Computed values

crystal, system, method, remark, minimum O(molecule)–Ru(surface) distance [Å], minimum H(molecule)–O(surface) distance [Å], maximum relative elongation of the molecule's O–H bonds on adsorption [%], net charge of the adsorbed molecule by Bader charge analysis [e]
bare Ru(0001), "H2O adsorbed on a full inhibitor layer of 2,2,6,6-tetramethyl-3,5-heptanedione (enol) (bound by Hthd → C11H19O2* + ½ H2; 1.9 per nm²), 1.57 nm² cell", r2SCAN+rVV10, the reference surface relaxed to a lower form, 2.24, 1.64, 4, 0.06